Simulation summary

Compound	Space group	Case	Theory	Remark	Result
In2S2Se	-	Sb atom occupying a Se lattice site in a sheet, Sb doping level: 25%	MS0	doubtful	E_vac − EF 6.05 eV
HfTa4Si3 (hafnium tantalum silicide)	I4/mcm	(101) slab, thickness t = 6.8 Å	HISS	doubtful: it includes the strain energy of another functional's geometry	specific surface energy 2.18 J/m2
RaO (radium oxide)	-	(11-20)-oriented film, around 12 angstroms thick, outermost radium swapped out for strontium	HSEsol+SOC	-	ionization potential 3.12 eV
W2RuAl5 intermetallic	P4/mmm	Sn atom occupying an Al lattice site (next to 8 Al and 4 W), site fraction 1/20	r2SCAN	-	DOS within ~0.4 eV of EF 0.540 states/eV per atom
Pd6AgSb (palladium silver antimonide)	P4/mmm	-	r2SCAN	-	DOS within ~0.4 eV of EF 0.727 states/eV per atom
Ir2NiCu2Al3	Cmm2	neutral N interstitial, 32-atom cell	BLYP	-	DOS within ~0.4 eV of EF 0.488 states/eV per atom
VGaO2 (vanadium gallium oxide)	-	(11-20)-oriented film, roughly 8 angstroms thick, using the ordered phase's crystallographic axes, outermost gallium atoms replaced by indium	r2SCAN	doubtful	spin polarisation near the Fermi level 45.12 %; maximum spin magnetic moment on a single atom 1.553 μB
Ba2TaRuO6 (barium tantalum ruthenium oxide)	P4/mmm	P atom occupying an O lattice site (next to 2 Ta), site fraction 1/24	HSE06	-	substitution energy E_sub 8.33 eV